First-principles data

Q: What does RPBE give for the Pd-Be compound Pd$_3$Be in Cmcm, no. 63 (remark: not checked against measurements)?
A: The ρλ along the a axis at constant λ is 9.91 ×10⁻¹⁶ Ω m², the b-axis ρ₀λ figure of merit in the constant-mean-free-path approximation is 13.0 ×10⁻¹⁶ Ω m², the ρλ along the c axis at constant λ is 15.6 ×10⁻¹⁶ Ω m² and the directionally averaged resistivity–mean free path product, constant-λ approximation is 12.4 ×10⁻¹⁶ Ω m².